Compound & Space group & System & Theory & Remark & Result \\
\hline
WMo2ReS8 (tungsten molybdenum rhenium sulfide) & Pmm2 & uniaxially strained by +1.5% along [001] & PBE+D3(BJ) & - & distance from sulfur to the furthest atom in its first coordination sphere 2.453 Å; mean transverse normal strain -0.249 % \\
Ge2SSe & Pmn21 & +1.6% biaxial strain in the (010) plane & rev-vdW-DF2 & - & distance from sulfur to the furthest atom in its first coordination sphere 2.509 Å; out-of-plane strain normal to (010) -0.716 % \\
BeZnSTe & Cm & biaxially strained by -1.6% in the (001) plane & DFT (r2SCAN) & - & distance from sulfur to the furthest atom in its first coordination sphere 2.360 Å; out-of-plane strain normal to (001) 1.270 % \\
VSn$_3$S$_8$ (vanadium tin sulfide) & P2/m & -1.6% [010] uniaxial strain & PBE+D3(BJ) & - & distance from sulfur to the furthest atom in its first coordination sphere 2.604 Å; mean transverse normal strain 0.481 % \\
PtSSe & C2/m & +4.5% biaxial strain in the (010) plane & PBE+D3(BJ) & - & distance from sulfur to the furthest atom in its first coordination sphere 2.438 Å; out-of-plane strain normal to (010) -2.024 % \\
SrCuOS & Pm & -2% uniaxial strain along [100] & DFT (LDA) & - & distance from sulfur to the furthest atom in its first coordination sphere 2.571 Å; mean transverse normal strain 0.785 % \\
HfSnS$_2$Se$_2$ & - & ultrathin sheet, uniaxial strain of +3% in the sheet plane, transverse to the shortest primitive vector, no Poisson relaxation & DFT-PBE & doubtful & distance from sulfur to the furthest atom in its first coordination sphere 3.053 Å \\
Pb2SO5 & C2/m & +2% biaxial strain in the (001) plane & DFT (r2SCAN) & - & distance from sulfur to the furthest atom in its first coordination sphere 1.489 Å; out-of-plane strain normal to (001) -1.491 % \\